Calculated properties

At the r²SCAN level, monoclinic Gd3BiO3 (space group #12) shows an electron occupation of the 6p subshell per bismuth atom of 3.9, a centre of gravity of the occupied Bi 6p states with respect to the top of the valence band of -2.32 eV, an electron occupation of the 2p subshell per oxygen atom of 4.9 and a centre of gravity of the occupied O 2p states with respect to the top of the valence band of -5.52 eV.
At the r²SCAN level, YMgPt6 (space group P4/mmm) shows an absorption cross section per particle volume (C_abs/V) for a small sphere immersed in water, 400 to 700 nm of 10 μm²/μm³ and an absorption cross section per particle volume (C_abs/V) for a small sphere immersed in water, 700 to 1350 nm of 5.4 μm²/μm³.
At the r²SCAN+rVV10 level, BaCuScTe2Se (space group Cmcm) shows a bulk modulus K of 51 GPa.
At the r²SCAN shifted to the HSE06 gap level, monoclinic CaZnAs (space group #12) shows a refractive index n for 589 nm light polarised nearly normal to the b–c plane of 4.57, an index of refraction at 589 nm for light polarized 7° from the c-axis of 4.30 and a n (E ∥ b, λ = 589 nm) of 4.65.
At the r²SCAN level, monoclinic Y4IrInGe4 (space group #12) shows a density of states at the Fermi level of 0.27 per eV per atom.
At the r²SCAN level, monoclinic Ba(BrO3)2 (space group #15) shows an electron effective mass in a direction tilted 7 degrees from the c axis of 0.76 m_e, an electron effective mass m* along a direction tilted 7° from the reciprocal axis a* of 1.9 m_e and an effective mass of electrons along the crystallographic b axis of 22 m_e.
At the r²SCAN level, tetragonal Ta3B2 (space group #127) shows a mean imaginary part of the interband dielectric function from 800 to 2500 nm of 30.
According to r²SCAN, orthorhombic Ga2SeS2 (space group #44) has an electron occupation of the 4s subshell per gallium atom of 1.0, a centre of gravity of the occupied Ga 4s states with respect to the top of the valence band of -8.51 eV, an electron occupation of the 4p subshell per gallium atom of 1.7, an electron occupation of the 4p subshell per selenium atom of 4.5, a centre of gravity of the occupied Se 4p states with respect to the top of the valence band of -2.65 eV and an electron occupation of the 3p subshell per sulfur atom of 4.5.